At the rev-vdW-DF2 level, the band of the Si-O stretch of O bonded to two Al and Si (one mode per cell) at the reacting site after the step O-H* + O-SiMe2(NMe2)* → (O)2SiMe2* + HNMe2 (earlier: SiMe2(NMe2)2 binds at O-H and loses NMe2 as HNMe2) on (0001)-oriented α-Al₂O₃ with a hydroxylated surface (15.3 bridging OH sites/nm²) (cell covering 1.4 square nanometres) (remark: the product may have lower forms) shows a mean internuclear distance r of the bonds taking part in the stretch of 1.663 Å.
At the transition-state theory with Eckart tunneling on ωB97M-V//ωB97X-D3(BJ) level, the gas-phase abstraction Sc(N(CH3)2)3 + CH3 → Sc(CH3NCH2)(N(CH3)2)2 + CH4 (remark: not checked against measurements) shows a log₁₀ of the rate coefficient in cm³ molecule⁻¹ s⁻¹ at 100 °C in the high-pressure limit of -14.5, a log₁₀ of the rate coefficient in cm³ molecule⁻¹ s⁻¹ at 200 °C in the high-pressure limit of -14.2, a log₁₀ of the rate coefficient in cm³ molecule⁻¹ s⁻¹ at 300 °C in the high-pressure limit of -13.9 and a log₁₀ of the rate coefficient in cm³ molecule⁻¹ s⁻¹ at 400 °C in the high-pressure limit of -13.8.
According to one-shot HSE06 on r2SCAN+rVV10 orbitals and geometries, a free-standing (101) film of 6 cation layers cut from tetragonal (P42/nmc) Hf0.5Zr0.5O2 (indexed on a 3.6 × 3.6 × 5.2 Å cell, Hf and Zr in alternate planes, 1×2 cell, bare, doped with 2 La for Hf and 1 O vacancy per 90 Å² cell, dopants in the outermost cation layer at the face with the lower vacuum level before doping) (remark: the same calculation in r2SCAN+rVV10 missed its lab check; the doped film is only metastable with the dopants in the middle) has a ΔE_seg referenced to the film's central layers (negative if exothermic) of -1.587 eV per La.
At the r2SCAN+rVV10 level, the ligand transfer F* + SiHCl(CH3)2 → H* + SiFCl(CH3)2, which hands H to a top Zr atom (originally bonded to 6 F) on β-ZrF4(100) (1.54 nm² cell) (remark: this method missed its lab check on barriers; a lower path may exist) shows an activation energy from the adsorbed state of 0.91 eV, a transition state energy with respect to the separated reactants of 0.21 eV, an Ea,rev (from the adsorbed products) of 0.35 eV and a largest cumulative energy rise from any state to a later one on the reaction and desorption pathway of 1.70 eV.
At the DFT-r2SCAN level, crystalline SiGe (F-43m) containing 6.25 Be_Ge impurities per hundred Ge sites (1.5×10²¹ cm⁻³) (chemically ordered alloy, periodic neutral impurities, r2SCAN lattice of the undoped host, spin-orbit coupling neglected) (remark: not checked against measurements; the Fermi level is uncertain) shows a hole Fermi energy measured down from the top of the valence band of 0.695 eV and a conduction band minimum relative to the Fermi level of 1.347 eV.
According to TASK, a P vacancy near the interface of Al2O3 on In-terminated InP(001) (4.9 Å into the InP from interface 2, the lower cation-terminated (001) face of InP against Al2O3, at a site bonded to 4 In) (remark: one site in one model; the same calculation in HSE06 missed its lab check) has a thermodynamic charge transition level ε(+1/-1) referenced to the InP valence band maximum of 0.76 eV.
According to DFT-r2SCAN, Al-site K in AlCV₂ [P6₃/mmc] has a magnetic moment on the K atom of 0 μ_B, a relaxation volume ΔV_rel of 13.5 Å³, a d_min(K-V) of 2.81 Å and a d_min(K-Al) of 2.97 Å.
At the DD-PBE0 on HSE06 geometries level, Ge-site Si adjacent to Ge-site As in argutite (GeO₂) (charge 0, spin 1/2, about C2v symmetry, nucleus: As with 6 O at 1.94 to 1.95 Å, part of the defect and with the most spin) (remark: this charge is never the stable one) shows a ⁷⁵As NQCC of -25.6 MHz and an atomic spin population (Voronoi partitioning) of 0.284 electrons.